First-principles data

PBEsol+D3(BJ) run on Ba2LuPO6 (Fm-3m), +1.6% biaxial strain in the (001) plane, other dimensions held finished: strain energy E_s = 7.508 meV/atom, mean biaxial stress (tension positive) = 6.188 GPa
LDA run on tetragonal RhCuGa₂ (I4̄m2) finished: formation enthalpy = -0.41 eV/atom